* tetragonal Ga2AuPd5Sr2 (P4mm, No. 99): LDA (remark: doubtful: it includes the strain energy of another functional's geometry) mixing enthalpy with respect to P4/nmm SrAu3Ga and P4/nmm SrPd3Ga -20.43 meV per atom